Calculated properties

| Crystal | System | Theory | Remark | Stable charge with the Fermi level at the VBM of Si [e] | Stable charge with the Fermi level at the CBM of Si [e] |
|---|---|---|---|---|---|
| near-interface V_O–F complex for Al-doped HfO2/SiO2 on Si(001) | 0.5 Å into the amorphous SiO2 from interface 2, the first interface of SiO2 with HfO2 | DFT-HSE06 | one site in one model; shallow levels aren't counted; the passivant doesn't stay bonded at the defect; includes a wider rearrangement of the stack | 1 | -1 |